| formula | symmetry | case | method | atomic volume [Å³/atom] |
|---|---|---|---|---|
| ordered W0.8Mo0.2 | C2/m, No. 12 | (100)-plane biaxial strain: +0.8% | EAM (force field) | 16.0 |